DFT results

* clean (111) surface of copper, N atom (bonded to 3 C and Al) of intact adsorbed AlH3(NEtMe2), coverage 1.14 per nm²: r2SCAN on r2SCAN+rVV10 geometries (remark: at best metastable, as a reacted form is lower) Bader charge on N in the ground state -1.27 e